Computed values

* Ba8Au2P2TeSeS2 in #6: r2SCAN direction-averaged hole mass mh (harmonic mean) 0.633 mₑ, mixing energy relative to Ba4AuPSeS and Ba4AuPTeS in the Pm structure -11.16 meV/atom